Simulation summary

Calculations on Ge substituting for C (next to 3 Mo and 3 Zr) in Zr2TiMoC4 (R3m) (1 in 16) with r2SCAN+SOC (remark: doubtful: the cell, or its vacuum, may be too small for this result) yield an energy of substitution of 1.88 eV.